First-principles data

Compound  Symmetry  System  Functional  Remark  Result
MoP  P-6m2  Ir migration by the vacancy mechanism, on Mo's site, paired with a vacancy of Mo  RPBE on r²SCAN geometries  not checked against measurements; a structure wasn't relaxed in its final electronic state; a saddle isn't fully relaxed; an upper bound; activation energies built on it missed their lab check  migration barrier (within the (001) plane) 3.74 eV; upper bound on the migration barrier (in all three dimensions) 5.18 eV; top of the highest hop in which the guest moves (above the lowest guest-vacancy pair) 1.56 eV
disilicon dinitride oxide  Cmc2$_{1}$, No. 36  interstitial tungsten diffusion, path: the lowest for long-range travel along one line, charge +2  HSE06 hybrid DFT  a change of spin could lower the barrier; not checked against measurements  migration barrier 0.98 eV; migration volume (positive if pressure raises the barrier) 3.5 Å³